Computed values

* aluminium nitride, pair made of an O dopant on a N site and a B dopant on an Al site, charge 0, spin 1/2, about Cs symmetry, nucleus: Al with 4 N at 1.89 to 1.92 Å, 3.11 Å from the atom with the most spin, mean of 2 alike: HSE06 (remark: the isotropic part lacks core polarization) isotropic ²⁷Al hyperfine coupling a 22.5 MHz, axial ²⁷Al hyperfine coupling b (A∥ = a + 2b) 1.52 MHz
* sapphire (aluminum(III) oxide), Tc dopant on an Al site, charge +3, spin 1/2, about C1 symmetry, nucleus: Al with 6 O at 1.79 to 2.11 Å, 2.91 Å from the atom with the most spin: r²SCAN on HSE06 geometries (remark: the isotropic part lacks core polarization) isotropic ²⁷Al hyperfine coupling a 19.4 MHz, axial ²⁷Al hyperfine coupling b (A∥ = a + 2b) 1.76 MHz